{"formula": "substitutional P on one Al site 1.1 Å below the Al-terminated Al3Ta(110) surface", "xc": "RPBE on rescaled rev-vdW-DF2 geometries", "remark": "the same calculation in rev-vdW-DF2 missed its lab check on pure metals", "E_form(P_Al) with respect to PH3(g) − 3/2 H2(g) and solid Al [eV]": 0.59, "impurity segregation energy, E(this site) − E(same site type 4.0 Å deep) [eV]": -0.08}
{"formula": "F-substituted Ru(0001) (one host atom replaced in the top layer)", "case": "F moves off-site on relaxation", "xc": "r2SCAN+rVV10 on rescaled rev-vdW-DF2 geometries", "remark": "the same calculation in rev-vdW-DF2 missed its lab check on pure metals", "ΔE for host + HF(g) → host with F replacing one Ru + ½ H2(g) + Ru(s) [eV]": 0.68, "impurity segregation energy, E(this site) − E(same site type 4.2 Å deep) [eV]": -3.63}
{"formula": "B in place of one Al atom 5.5 Å below the Al-terminated γ-TiAl(110) surface", "case": "indices of the four-atom cell", "xc": "rev-vdW-DF2", "remark": "this method missed its lab check on pure metals", "E_form(B_Al) with respect to BH3(g) − 3/2 H2(g) and solid Al [eV]": 0.47}
{"formula": "one substitutional tungsten atom on the molybdenum sublattice 4.6 Å below the hexagonal MoSi2(10-11) surface terminated by silicon", "xc": "rev-vdW-DF2", "remark": "this method missed its lab check on pure metals", "substitution energy of W for Mo relative to bulk W and bulk Mo [eV]": 0.49}